{"formula": "α-cristobalite SiO2(101) with 4.9 single silanols per nm²", "case": "band of the Si-O stretch of OH bonded to Si (mixed with the bend of OH bonded to Si; motion of the slab's own bonds; 7 modes per cell) at the reacting site before the step O-SiMe3* + BCl3 → O-BCl2* + SiMe3Cl (earlier: SiMe3(NMe2) binds at O-H and loses NMe2 as HNMe2), 1.6 nm² cell", "xc": "rev-vdW-DF2", "mean length of the stretching bonds [Å]": 1.645}